DFT results

[PBE] ferroselite (FeSe2), neutral iron self-interstitial (Fe_i), supercell of 24 atoms, under iron-rich conditions (remark: doubtful): formation energy = 1.84 eV
[PBEsol+D3] Al2InGa3Sb6 in Cm, #8, neutral antimony antisite on the gallium site (Sb_Ga) (site 2 of 2), 36-atom supercell, referenced to the pure elements (remark: doubtful: it includes the strain energy of another functional's geometry): formation energy = 1.59 eV
[PET-OMAD-S (machine-learned potential)] Ga3Al4P7 in R3m, #160, neutral gallium-site vacancy (V_Ga) (site 2 of 3), 42-atom supercell, referenced to the pure elements: formation energy = 4.42 eV
[BLYP] IrO2 in P4_2/mnm, #136, neutral iridium-site vacancy (V_Ir), supercell of 24 atoms, under iridium-rich conditions (remark: doubtful: it includes the strain energy of another functional's geometry): formation energy = 3.03 eV
[WC] Zr3SiO8 in Cmmm, neutral Zr vacancy (site 1 of 2), 24-atom cell, from the pure elements (remark: doubtful: it includes the strain energy of another functional's geometry): formation energy = 14.76 eV
[PW91] InGa3As2Sb2 in P3m1, neutral As vacancy (next to 4 Ga), under +1.6% of biaxial strain in the (0001) plane, 32-atom cell, from the pure elements (remark: doubtful: it includes the strain energy of another functional's geometry): formation energy = 2.36 eV
[PBEsol] WMoN2 in P3m1, #156, neutral molybdenum-site vacancy (V_Mo) (site 1 of 2), 32-atom supercell, referenced to the pure elements: formation energy = 0.91 eV
[LDA] CdO in F-43m, #216, neutral cadmium-site vacancy (V_Cd), supercell of 32 atoms, under oxygen-rich conditions (remark: doubtful: it includes the strain energy of another functional's geometry): formation energy = 3.25 eV
[PBEsol] Hf3WAl2C2 in P3m1, #156, neutral hafnium-site vacancy (V_Hf) (site 2 of 3), 32-atom supercell, referenced to the pure elements: formation energy = 5.95 eV
[LDA] LuRu2Si2 in I4/mmm, neutral Ru-on-Lu antisite, 25-atom cell, from the pure elements (remark: doubtful: it includes the strain energy of another functional's geometry): formation energy = 4.68 eV
[PET-OMat-S (machine-learned potential)] TiTaCo6 in P4/mmm, #123, neutral cobalt-site vacancy (V_Co) (next to 8 Co and 4 Ti), 32-atom supercell, referenced to the pure elements: formation energy = 2.01 eV
[SevenNet-0 (machine-learned potential)] B1 PbSe, neutral lead-site vacancy (V_Pb), supercell of 32 atoms, under lead-rich conditions: formation energy = 1.42 eV
[rVV10] GeSi11 in P3m1, #156, neutral silicon-site vacancy (V_Si) (site 10 of 11), supercell of 36 atoms, under silicon-rich conditions (remark: doubtful: it includes the strain energy of another functional's geometry): formation energy = 3.33 eV
[PET-OMat-S (machine-learned potential)] TiMo3N4 in P6_3/mmc, #194, neutral molybdenum antisite on the titanium site (Mo_Ti), 32-atom supercell, referenced to the pure elements: formation energy = 2.03 eV
[MACE-MPA-0 (machine-learned potential)] GeSi3O8 in C2, #5, neutral germanium antisite on the silicon site (Ge_Si) (site 1 of 2), 24-atom supercell, referenced to the pure elements: formation energy = 3.60 eV
[PBE] Ti5Te4 in I4/m, #87, neutral titanium-site vacancy (V_Ti) (12-fold site), supercell of 27 atoms, under tellurium-rich conditions: formation energy = 0.23 eV
[PBEsol] MgCdZn3Se5 in Imm2, #44, neutral selenium-site vacancy (V_Se) (site 2 of 5), 30-atom supercell, referenced to the pure elements: formation energy = 3.42 eV
[rev-vdW-DF2] W4Se7Te in P3m1, #156, neutral selenium self-interstitial (Se_i), 36-atom supercell, referenced to the pure elements (remark: doubtful: it includes the strain energy of another functional's geometry): formation energy = 2.62 eV
[PBEsol] MnSe in R-3m, #166, neutral manganese-site vacancy (V_Mn), supercell of 28 atoms, under manganese-rich conditions (remark: doubtful): formation energy = 0.09 eV
[MACE-MPA-0 (machine-learned potential)] MoSeTe, neutral tellurium-site vacancy (V_Te) in a sheet, 36-atom supercell, referenced to the pure elements: formation energy = 1.75 eV
[r²SCAN+SOC] GeSiCSn in Pm, neutral Si interstitial, 24-atom cell, from the pure elements (remark: doubtful: it includes the strain energy of another functional's geometry): formation energy = 4.41 eV
[LDA] NaMgF3 in Pnma, #62, neutral interstitial oxygen atom (O_i), 40-atom supercell, referenced to the pure elements (remark: doubtful: it includes the strain energy of another functional's geometry): formation energy = 2.76 eV
[SevenNet-l3i5 (machine-learned potential)] NaYS2 in R-3m, #166, neutral sodium-site vacancy (V_Na), 28-atom supercell, referenced to the pure elements: formation energy = 2.50 eV
[MACE-MPA-0 (machine-learned potential)] Na2Te in Fm-3m, #225, neutral sodium antisite on the tellurium site (Na_Te), supercell of 24 atoms, under tellurium-rich conditions: formation energy = 5.49 eV